DFT results

When rhombohedral CoTcO₃ (space group R3c, #161) is calculated with DFT (r2SCAN), the density ρ is 6.49 g cm⁻³ and the E_coh per atom is 5.35 eV atom⁻¹.
We ran r2SCAN+rVV10 on tetragonal Cs₂CaCl₄ (space group I4/mmm, #139) and found that its density ρ is 3.05 g cm⁻³, its E_hull (compound itself excluded from the hull) is 7 meV per atom and its E_coh per atom is 3.87 eV atom⁻¹.
We ran DFT (r2SCAN) on orthorhombic ReBeB (space group Pnma, #62) and found that its density ρ is 12.55 g cm⁻³, its E_hull (compound itself excluded from the hull) is 80 meV per atom, its E_coh per atom is 6.20 eV atom⁻¹ and its DOS(EF) is 0.09 per eV per atom.
When Rh2O3 (space group P3m1) is calculated with DFT (r2SCAN), the density ρ is 7.10 g cm⁻³, the E_hull (compound itself excluded from the hull) is 203 meV per atom and the E_coh per atom is 4.57 eV atom⁻¹. Experiment gives Rh2O3 (phase not stated) a density of 8.2 g/cm³ (described as amorphous powder).
When hexagonal TaV₄N₅ (space group P6̄m2, #187) is calculated with DFT (r2SCAN), the density ρ is 8.39 g cm⁻³, the E_hull (compound itself excluded from the hull) is 51 meV per atom, the E_coh per atom is 6.36 eV atom⁻¹ and the DOS(EF) is 0.09 per eV per atom.
We ran DFT (r2SCAN) on cubic SrYPd₆ (space group Fm3̄m, #225) and found that its density ρ is 9.49 g cm⁻³, its E_coh per atom is 4.42 eV atom⁻¹ and its DOS(EF) is 0.579 per eV per atom.
When triclinic Li₃Cr₂O₅ (space group P1̄, #2) is calculated with r2SCAN+U, the density ρ is 3.99 g cm⁻³ and the E_hull (compound itself excluded from the hull) is 16 meV per atom.
We ran rev-vdW-DF2 on MgSbSe2Br (space group C2/m) and found that its density ρ is 4.89 g cm⁻³ and its E_hull (compound itself excluded from the hull) is 2 meV per atom.